Task: estimate the B3PW91 result for orthorhombic PdK$_2$S$_2$ [#71].
Answer: calculated band gap 2.6 eV

Q: What does r²SCAN give for orthorhombic Ag$_3$Ir [#65]?
A: The DOS within ~0.2 eV of E$_F$ is 0.689 states/eV per atom, the average band velocity magnitude at E$_F$ is 3.995 10⁵ m/s, the orientationally averaged unscreened plasma frequency is 5.295 eV and the directionally averaged resistivity–mean free path product is 10.57 10⁻¹⁶ Ω m².

Q: What does MACE-MPA-0 (machine-learned potential) give for triclinic AgYNa$_2$I$_5$Br [#1]?
A: The arithmetic mean of the Voigt and Reuss shear moduli is 3.11 GPa, the VRH Young's modulus is 8.35 GPa, the maximum phonon frequency at Γ (simulation cell) is 180.8 cm-1, the isotropic Poisson ratio (VRH) is 0.342, the speed of sound (longitudinal, polycrystalline) is 1.802 km/s and the transverse elastic wave velocity in the polycrystal is 0.884 km/s.

Q: What does r2SCAN+D3(BJ) give for trigonal SnHfS$_4$ [#156] (-1.5% biaxial strain parallel to (0001))?
A: The calculated band gap is 1.4 eV.

Task: estimate the r²SCAN result for orthorhombic AuCuPd$_2$V$_6$ [#38] (ε_[001] = -2%, uniaxial).
Answer: calculated band gap 0.0 eV

Task: estimate the GLLB-SC result for NiAs-type BaO [#194] (-3% equibiaxial strain in (11-20), other strain components zero).
Answer: calculated lowest direct band-gap energy E$_{dir}$ 5.146 eV
When unstrained BaO (NaCl type, Fm-3m) is measured, the smallest direct gap is 3.98 eV (single crystal, 2 K, direct gap at X point).

Q: What does r²SCAN give for trigonal TiLuSbO$_6$ [#149] (at the lattice parameters of LuHfSbO$_6$)?
A: The calculated band gap is 2.9 eV.

Task: estimate the vdW-DF3-opt2 result for BeZnGe2As4 [I-4].
Answer: hole conductivity effective mass (directional harmonic mean) 0.100 m₀